| Formula | Space group | System | Theory | Remark | Result |
|---|---|---|---|---|---|
| CoPdAg2In | #156 | +2.4% isotropic strain within the (0001) plane | DFT-PBEsol | - | density of states within about 0.2 eV of the Fermi energy 1.082 states/eV per atom; spin polarization near EF -65.97 %; maximum local spin moment 1.880 μ_B; E_strain 11.63 meV atom⁻¹; mean biaxial stress (tension positive) 4.402 GPa |
| Nb2S | #129 | +3% [110] uniaxial strain, lateral dimensions fixed | DFT (LDA) | - | density of states within about 0.2 eV of the Fermi energy 0.658 states/eV per atom; E_strain 12.42 meV atom⁻¹; σ_uniaxial (tensile > 0) 8.360 GPa |
| ScWB2 | #38 | - | LDA (VWN) | - | density of states within about 0.2 eV of the Fermi energy 0.353 states/eV per atom; average Fermi velocity 4.638 10⁵ m/s |
| W5Ru3 | P4/mmm | - | HSEsol | - | density of states within about 0.2 eV of the Fermi energy 0.811 states/eV per atom |
| zinc-blende Sn0.5Ge0.5 | - | biaxially strained by -2.25% in the (110) plane, cell otherwise fixed | DFT-r2SCAN | - | density of states within about 0.2 eV of the Fermi energy 0.011 states/eV per atom; E_strain 13.80 meV atom⁻¹; mean biaxial stress (tension positive) -3.425 GPa |
| CrB-type niobium monoboride | #63 | +0.8% isotropic strain within the (001) plane | DFT-PBEsol | - | density of states within about 0.2 eV of the Fermi energy 0.243 states/eV per atom; average Fermi velocity 5.938 10⁵ m/s; E_strain 2.615 meV atom⁻¹; mean biaxial stress (tension positive) 4.591 GPa |
| BaPt | R-3m | - | DFT-r2SCAN | doubtful | density of states within about 0.2 eV of the Fermi energy 0.767 states/eV per atom; average Fermi velocity 2.545 10⁵ m/s; isotropically averaged Drude plasma energy 2.091 eV; unscreened plasma frequency along c 2.471 eV |
| Au2Ga2Sn | P-3m1 | - | r2SCAN+rVV10 | - | density of states within about 0.2 eV of the Fermi energy 0.386 states/eV per atom |
| HfTaNbC3 | #156 | +1.2% isotropic strain within the (11-20) plane | HSEsol+SOC | - | density of states within about 0.2 eV of the Fermi energy 0.226 states/eV per atom |
| PdCu4As | #216 | - | DFT-PBEsol | - | density of states within about 0.2 eV of the Fermi energy 0.424 states/eV per atom |
| LaPd4Ag2 | #139 | - | vdW-DF-C09 | - | density of states within about 0.2 eV of the Fermi energy 0.405 states/eV per atom |
| Hf2VMo2 | #166 | +1.2% axial strain in the [11-20] direction | DFT-HSE06 | - | density of states within about 0.2 eV of the Fermi energy 0.723 states/eV per atom; E_strain 0.866 meV atom⁻¹; σ_uniaxial (tensile > 0) 1.340 GPa |
| MgYNi2P2 | #164 | - | HSEsol | - | density of states within about 0.2 eV of the Fermi energy 0.240 states/eV per atom |
| Ga3AsSb2 | #156 | - | DFT (LDA) | - | density of states within about 0.2 eV of the Fermi energy 0.038 states/eV per atom |
| TiRh | #10 | - | DFT-HSE06 | - | density of states within about 0.2 eV of the Fermi energy 0.569 states/eV per atom |
| Li2Al | #65 | - | HISS | - | density of states within about 0.2 eV of the Fermi energy 0.222 states/eV per atom |
| Sn3Se4Te2 | #156 | - | r2SCAN+D3(BJ) | - | density of states within about 0.2 eV of the Fermi energy 0.160 states/eV per atom |
| Ti2Ru | #63 | - | DFT-r2SCAN | - | density of states within about 0.2 eV of the Fermi energy 0.725 states/eV per atom; ⟨ρλ⟩ (orientational average) 12.18 10⁻¹⁶ Ω m²; energy per atom referenced to the P4/mmm structure -28.92 meV atom⁻¹ |
| AlGeSb | #164 | constrained to the GaGeSb lattice | DFT-PBEsol | - | density of states within about 0.2 eV of the Fermi energy 0.076 states/eV per atom |
| trigonal BaSi2 | P-3m1 | -2.25% biaxial strain in the (11-20) plane | SCAN+rVV10 | - | density of states within about 0.2 eV of the Fermi energy 0.308 states/eV per atom; average Fermi velocity 5.764 10⁵ m/s |
| RhPtNiAl3 | P3m1 | - | DFT-r2SCAN | - | density of states within about 0.2 eV of the Fermi energy 0.495 states/eV per atom; isotropically averaged Drude plasma energy 6.327 eV; ωp (basal plane) 6.292 eV; unscreened plasma frequency along c 6.398 eV; ⟨ρλ⟩ (orientational average) 8.739 10⁻¹⁶ Ω m²; basal-plane resistivity scaling figure of merit (ρ0λ) 8.891 10⁻¹⁶ Ω m² |
| RhPt | #129 | - | DFT-HSE06 | - | density of states within about 0.2 eV of the Fermi energy 0.867 states/eV per atom; average Fermi velocity 6.232 10⁵ m/s |
| Hf3Fe2Ni | #123 | - | DFT-PBEsol | - | density of states within about 0.2 eV of the Fermi energy 0.781 states/eV per atom; GH 65.09 GPa; isotropic Young's modulus in the Voigt–Reuss–Hill (VRH) scheme 174.1 GPa; C11 291.2 GPa; C12 113.0 GPa; C13 135.1 GPa |
| Pt5SiAs | #123 | - | AM05 | - | density of states within about 0.2 eV of the Fermi energy 0.548 states/eV per atom |
| CaNiZnSi2 | #119 | - | HSE12s | - | density of states within about 0.2 eV of the Fermi energy 0.272 states/eV per atom; GH 58.53 GPa; isotropic Young's modulus in the Voigt–Reuss–Hill (VRH) scheme 145.9 GPa; C11 173.1 GPa; C12 39.12 GPa; C13 62.12 GPa |
| ordered Hf0.5Zr0.5Au | #99 | - | DFT-r2SCAN | - | density of states within about 0.2 eV of the Fermi energy 0.488 states/eV per atom; average Fermi velocity 4.816 10⁵ m/s |
| Zr2InN | #166 | - | r2SCAN+rVV10 | - | density of states within about 0.2 eV of the Fermi energy 0.429 states/eV per atom; average Fermi velocity 4.007 10⁵ m/s |
| Pt5Ag | #65 | constrained to the Pt5Cu lattice | DFT-PBEsol | - | density of states within about 0.2 eV of the Fermi energy 1.064 states/eV per atom |
| TiRh2 | Cmmm | -0.5% biaxial strain in the (001) plane | BLYP | - | density of states within about 0.2 eV of the Fermi energy 0.753 states/eV per atom; E_strain 0.605 meV atom⁻¹; mean biaxial stress (tension positive) -1.402 GPa |
| GaSbNP | #156 | - | DFT-PBEsol | - | density of states within about 0.2 eV of the Fermi energy 0.342 states/eV per atom; GH 24.98 GPa; isotropic Young's modulus in the Voigt–Reuss–Hill (VRH) scheme 66.48 GPa; C11 117.8 GPa; C12 66.32 GPa; C13 28.98 GPa |
| PtCuPSe2 | #36 | - | DFT-PBEsol | - | density of states within about 0.2 eV of the Fermi energy 0.128 states/eV per atom |
| NaMgAs | P-6m2 | - | PBEsol+D3(BJ) | - | density of states within about 0.2 eV of the Fermi energy 0.061 states/eV per atom |